[r2SCAN+rVV10 and r2SCAN] In2Au2Se3S [C2]: piezoelectric stress coefficient e_33 maximized over crystal orientation = 0.21 C/m², largest longitudinal piezoelectric modulus d = 8.0 pC/N, maximum shear piezoelectric coefficient d = 15.2 pC/N, magnitude of the piezoelectric charge constant under hydrostatic pressure = 1.1 pC/N, highest longitudinal piezoelectric coefficient g = 81.9 mV m/N, maximum thickness-mode electromechanical coupling coefficient k_t² = 0.9 %
[HSE06 + SOC] In2SrN2 [P6_3/mmc], electron carriers: 300 K Seebeck coefficient when doped to 1e+18 carriers per cubic centimeter = -243 μV/K, 300 K Seebeck coefficient when doped to 1e+19 carriers per cubic centimeter = -88 μV/K, 300 K Seebeck coefficient when doped to 1e+20 carriers per cubic centimeter = -22 μV/K